crystal	space group	system	theory	remark	result
BaMg2Bi2	I4/mmm	neutral Ba vacancy, 45-atom cell, from the pure elements	PET-MAD-S 1.6 (machine-learned potential)	-	formation energy 3.3 eV
magnesium cyanamide(110) surface	I-42d	12.6 Å film	HISS	doubtful: the cells may differ in a second way, such as a distortion that only some of them made, so their differences needn't come from the stated change	ionization potential 7.7 eV
TlAg2AsS4(001) surface	I222	12.1 Å film	GGA-PBEsol	-	ionization potential 5.2 eV
Zn3Hg4CdTe8	Cmm2	Ga dopant on a Zn site (site 2 of 2), 1 in 6	HSE	-	computed widest gap near the Fermi level 0.550 eV; computed gap between filled and empty levels 0.000 eV
TiSiO4	P-421m	(100) surface, 8.7 Å film	HSE	-	computed band gap 3.9 eV
Nb7Ta	I4/mmm	-	MACE-MPA-0 (machine-learned potential)	-	elastic constant C11 171.6 GPa; elastic constant C12 192.3 GPa; elastic constant C13 128.1 GPa; elastic constant C33 232.7 GPa; elastic constant C44 -10.28 GPa
HfZnN2(11-20) surface	P3m1	6.5 Å film	GGA-PBEsol	-	ionization potential 4.5 eV
GaRhSr	P4/nmm	-	PET-MAD-S 1.6 (machine-learned potential)	-	lowest optical phonon at the zone centre (negative if imaginary) 99.33 cm⁻¹
WTi2C2	R3m	Hf dopant on a Ti site (3-fold site), 1 in 14	HSE	-	density of states within about 0.4 eV of the Fermi level 0.184 states/eV per atom
MgAuIn	F-43m	(110) surface, 9.1 Å film	r2SCAN+SOC	-	surface energy 0.9 J/m2
6R-CaSi2	R-3m	neutral H interstitial, 24-atom cell, Si-rich	GGA-PBEsol	-	formation energy 0.2 eV
Pd3Sr3Si	P-1	neutral vacant Sr site (next to 5 Pd and 3 Si), 28-atom cell	r²SCAN	-	mean outward shift of the defect site's first shell of neighbours 0.001 Å; largest shift of a host atom 1.738 Å
RbMgCl3	Pm-3m	Sb substituting for Mg, 1 in 7	r2SCAN+rVV10	-	substitution energy 6.4 eV
GaFeGe	Fddd	Sn dopant on a Ge site, 1 in 12	MACE-MPA-0 (machine-learned potential)	-	substitution energy 0.3 eV
Au9Ti	C2/m	-	r²SCAN	-	density of states within about 0.4 eV of the Fermi level 0.434 states/eV per atom
U2N2Te	P-3m1	neutral vacant U site, 30-atom cell	HISS	-	net spin moment of the cell 18 μB; largest spin moment on one atom 1.651 μB
Al5Ru6P	Immm	-	r²SCAN	-	density of states within about 0.4 eV of the Fermi level 0.546 states/eV per atom
PbBaO2	Pmc21	-	MVS	doubtful	electron effective mass 0.54 m_e
Rb2Cs3I5	C2/m	-	HISS	-	computed band gap 5.2 eV
Sn2Pd2La(010) surface	C2/m	10.2 Å film	GGA-PBEsol	-	work function 4.0 eV
InGaAl8N4P6	Cm	-	GGA-PBEsol	-	volume 17 Å³/atom
Os2U	P63/mmc	-	GGA-PBEsol	-	density of states within about 0.4 eV of the Fermi level 1.816 states/eV per atom
Al11Ti5	Pmm2	Zn dopant on an Al site (site 2 of 11), 9.09% Zn	r²SCAN	-	lattice constant a 2.852 Å; lattice constant b 4.599 Å; lattice constant c 19.57 Å; mean distance from the doped site to its 12 nearest neighbours 2.816 Å; change in volume per atom -0.626 %
LaMg2	P63/mmc	-	rSCAN	-	density of states within about 0.4 eV of the Fermi level 0.974 states/eV per atom
Ni4TaP2(001) surface	P42/mnm	7.0 Å film	r2SCAN+rVV10	-	density of states within about 0.2 eV of the Fermi level 0.717 states/eV per atom
CuIr2Nb	-	(100) thin film, about 8 Å thick ({110} on the underlying tetragonal axes), with Pd for the outermost Cu	HSE	doubtful	density of states within about 0.2 eV of the Fermi level 0.361 states/eV per atom
InPd2Th2(100) surface	P4/mbm	15.6 Å film	PET-MAD-S 1.6 (machine-learned potential)	-	surface energy 1.5 J/m2
InLiI4O12	P-1	nanosheet, 2 layers	r2SCAN+D3(BJ)-ATM	-	ionization potential 7.2 eV
Hg2NaKBr6(11-20) surface	R-3	10.7 Å film	GGA-PBEsol	-	computed band gap 2.6 eV
NiHf6Te2	P31m	neutral vacant Hf site (11-fold site), 27-atom cell	HISS	-	density of states within about 0.4 eV of the Fermi level 0.453 states/eV per atom
MnUBa2S6	Fm-3m	-	GGA-PBEsol	-	density 5.310 g/cm³; mean distance to the nearest neighbour 2.627 Å; lattice constant a 9.833 Å; mean distance from S to its 2 nearest neighbours 2.458 Å
cubic titanium trialuminide(111) surface	-	9.1 Å film	LDA	doubtful: it includes the strain energy of another functional's geometry	surface energy 1.2 J/m2